4H-silicon carbide (#186), Mg on the Si site next to P on the C site, 4H polytype, charge +1, spin 1, on the quasi-cubic site of C and the quasi-cubic site of Si, about Cs symmetry, nucleus: Mg with 4 C at 2.02 to 2.44 Å and 1 P at 2.36 Å, part of the defect, 2.11 Å from the atom with the most spin by r2SCAN on HSE06 geometries → ²⁵Mg nuclear quadrupole coupling constant -12.5 MHz, Voronoi atomic spin population ρ 0.092 electrons
magnesia (#225), Na on the Mg site next to a H interstitial, charge -1, spin 1/2, about C3v symmetry, nucleus: Mg with 1 H at 1.86 Å and 6 O at 2.09 to 2.19 Å, 1.86 Å from the atom with the most spin, mean of 3 alike by HSE06 hybrid DFT (remark: this charge is never the stable one; the sign means little, as η is near 1) → ²⁵Mg nuclear quadrupole coupling constant -1.61 MHz, asymmetry parameter η 0.93
α-Al2O3 (R-3c), Mg on Al's site next to N on O's site, charge +3, spin 1/2, about C1 symmetry, nucleus: Mg with 5 O at 1.89 to 2.16 Å and 1 N at 2.11 Å, part of the defect, 2.11 Å from the atom with the most spin by r2SCAN on HSE06 geometries → ²⁵Mg nuclear quadrupole coupling constant -14.7 MHz, Voronoi atomic spin population ρ 0.005 electrons